We ran B3LYP-D4/C-PCM with 12 explicit outer waters on [Hf(C5H7O2)(OH)3(H2O)] in aqueous solution (octahedral, singlet, ligand bound by 2 carbonyl O; ligand, in any protonation state: acetylacetonate) and found that its mean bond length from Hf to the ligand's carbonyl O is 2.176 Å, its d_avg(Hf–OH) is 2.037 Å, its ⟨r(Hf–OH2)⟩ is 2.275 Å, its number of solute–outer water hydrogen bonds with the solute as donor is 4 and its total number of HBs accepted from the outer solvating waters is 6.